* OH-terminated amorphous SiO2 (4.1 OH nm⁻²), inhibitor layer of methoxytrimethylsilane (bound by SiMe3(OMe) + H* → SiC3H9* + CH4O), 1.45 nm² cell: ωB97M-V//r2SCAN+rVV10 (remark: r2SCAN+rVV10 missed its lab check on layers' densities and losses; one patch of a glass that a learned potential made; the slab has a lower form; this layer may not form) saturation density of molecules, until sites are exhausted or further molecules bind over 0.5 eV more weakly than the first 2.8 molecules per nm²
* N2 on an amorphous InGaZnO4 film surface with [OH] = 6.9 nm⁻², coverage 0.86 per nm², intact: rev-vdW-DF2//r2SCAN+rVV10 (remark: not checked against measurements; one small patch, and a learned potential made the glass; the surface is metastable, as it has a lower form) binding energy to the surface (negative if bound) -0.19 eV